First-principles data

CaZn4 (space group I4/mmm); r2SCAN meta-GGA; Re(ε) at 633 nm: -19; ε2 at 633 nm: 26